1. decomposition of adsorbed SiH₂Cl₂ to adsorbed SiH₂Cl and adsorbed Cl on silicon-terminated TiSi(210) (indexed with b < c < a): harmonic transition-state theory on optB88-vdW//rev-vdW-DF2 (remark: the same calculation in rev-vdW-DF2 missed its lab check on barriers; it probably has a faster way to split) base-10 logarithm of the forward reaction rate constant in s⁻¹ at 200 °C 11.1, base-10 logarithm of the forward reaction rate constant in s⁻¹ at 300 °C 11.4, base-10 logarithm of the forward reaction rate constant in s⁻¹ at 400 °C 11.5, log10 k_b (s⁻¹ per site, unit coverages) at 300 °C 7.4, log10 of the fraction of gas-phase collisions with the surface that lead to reaction at 300 °C 0.0